When NbV₅Ni₄Si₂ (Imma, no. 74) is calculated with r2SCAN, the magnetic moment is 0.00 μB per atom. When TaPt4Zn3 (P4/mmm) is calculated with RPBE (remark: +2.27 eV on another face), the adsorption energy of C less that of O by RPBE is 3.36 eV. When a (11-2) slab of Ba₂SrIn₂O₆ (C2/c, no. 15) is calculated with r2SCAN, the surface energy is 0.97 J/m². We ran r2SCAN on Pt₃Ag₂Au₄ (Cm, no. 8) and found that its formation energy is 0.03 eV per atom. When sodium orthothiostannate (Na₄SnS₄) (P-42₁c, no. 114) is calculated with the study of doping limits (r2SCAN+rVV10, against HSE06's band edges), the p-type doping limit above the valence-band top is 0.17 eV and the n-type doping limit below the conduction-band bottom is 0.18 eV. We ran the study of adsorption in BEEF-vdW (on RPBE's structures) on a (001) slab of pentaniobium trisilicide (Nb₅Si₃) (I4/mcm, no. 140) and found that its spread of the adsorption energy of H over BEEF-vdW's ensemble is 0.07 eV. When PbLa₇GaAl₇O₂₄ (P1, no. 1) is calculated with r2SCANh, the density is 6.90 g/cm³. We ran HSEsol on Ba₁₄RhAg₁₃Sb₁₃H (P-6, no. 174) and found that its formation energy is -0.84 eV per atom. We ran PBEsol on Cr₁₆SiB₁₅ (Amm2, no. 38) and found that its formation energy is -0.51 eV per atom. When a (010) slab of RbMgWN₃ (Cmcm, no. 63) is calculated with r2SCAN+rVV10, the ionization energy is 2.74 eV. We ran r2SCAN on MnRhB2 (Amm2) and found that its bulk modulus is 236 GPa. When ScCuSi (P6₃/mmc, no. 194) is calculated with r2SCAN, the volume is 15.9 Å³ per atom. When beta-antimony(III,V) oxide (C2/c, no. 15) is calculated with r2SCAN+rVV10, the magnetic moment is 0.00 μB per atom. We ran r2SCAN on TiMoTc (Cmmm, no. 65) and found that its bulk modulus is 233 GPa. We ran r2SCAN on EuHf₃N₅ (Cmcm, no. 63) (remark: the magnetic order is undecided) and found that its magnetic moment is 0.67 μB per atom. When Mn2AsTe (I-42d) is calculated with r2SCAN, the largest atomic moment is 4.16 μB, the magnetisation is 0.96 T, the size of the spin polarisation at Fermi level is 100 % and the lead of parallel spins over the best other order is 28 meV per magnetic atom. When ZrTa₂Si₂C₂ (R-3m, no. 166) is calculated with r2SCAN, the magnetic moment is 0.00 μB per atom. We ran r2SCAN on V(N) (q = 0) in Ti₈TaW₁₁N₂₀ (Pm, no. 6) (N-rich) and found that its formation energy is 0.85 eV. We ran HSEsol on ringwoodite (dimagnesium silicate) and found that its magnetic moment is 0.00 μB per atom. When BaHgSe (P6₃/mmc, no. 194) is calculated with r2SCAN+rVV10, the magnetic moment is 0.00 μB per atom. When Th2CuAu3 (P6/mmm) is calculated with r2SCAN, the bulk modulus is 115 GPa. We ran HSE06 on Th₂GeSi₃ (Imm2, no. 44) and found that its volume is 21.0 Å³ per atom. When PbLu₄Bi₇Te₁₈ (P-3m1, no. 164) is calculated with r2SCAN+rVV10, the formation energy is -0.67 eV per atom. When InCrNbO₇ (P-3, no. 147) is calculated with r2SCANh, the calculated least direct gap is 3.30 eV, the density is 4.45 g/cm³ and the energy above competing phases is 118 meV/atom. We ran r2SCAN+rVV10 on LaCo₄Si₃P₉ (R3, no. 146) and found that its formation energy is -0.62 eV per atom. We ran r2SCAN on a (210) slab of cadmium gallium oxide spinel (remark: may be polar) and found that its surface energy is 1.44 J/m². When a (010) slab of Mg₈Zn₃GaSe₁₂ (Cm, no. 8) is calculated with r2SCAN, the surface energy is 0.45 J/m². We ran r2SCAN on AgAuSc₂O₄ (Pmmn, no. 59) and found that its magnetic moment is 0.00 μB per atom. We ran r2SCAN on La₂RuRhGe₂ (P-4m2, no. 115) and found that its shear modulus is 40 GPa and its Young's modulus is 100 GPa. We ran RPBE on the (0001) surface of Ca2Fe9Al8 (R-3m) (remark: on the Al side of (0001), nearest to Fe, at a higher saddle than the lowest, with the bond at 1.15 Å) and found that its transition-state energy for splitting N2 in RPBE is -0.28 eV. We ran r2SCAN on V(Zn) (q = 0) in Pd₉Zn₃B (P2₁/c, no. 14) (Zn-rich) and found that its formation energy is 2.38 eV. When Fe₄Ge₂B (I4/mcm, no. 140) is calculated with r2SCAN, the magnetic moment is 1.35 μB per atom.